Calculated properties

DFT (r2SCAN) run on LaFeCN (space group P4/nmm), at 5 GPa finished: DOS within ~0.2 eV of E_F = 0.373 states/eV per atom